1. orthorhombic Nd2SiO4Se (space group Pbcm, no. 57): r2SCAN average phonon frequency of the Nd atoms 131 cm^-1, average phonon frequency of the Si atoms 585 cm^-1, average phonon frequency of the O atoms 481 cm^-1, average phonon frequency of the Se atoms 127 cm^-1
2. monoclinic K3GeSe3 (space group C2/m, no. 12): r²SCAN+rVV10 average phonon frequency of the K atoms 106 cm^-1, average phonon frequency of the Ge atoms 204 cm^-1, average phonon frequency of the Se atoms 117 cm^-1
3. monoclinic Na2S2O3 (space group P21/c, no. 14): r2SCAN average phonon frequency of the Na atoms 164 cm^-1, average phonon frequency of the S atoms 426 cm^-1, average phonon frequency of the O atoms 484 cm^-1
4. monoclinic TaVO5 (space group P21/c, no. 14): r2SCAN average phonon frequency of the Ta atoms 171 cm^-1, average phonon frequency of the V atoms 442 cm^-1, average phonon frequency of the O atoms 419 cm^-1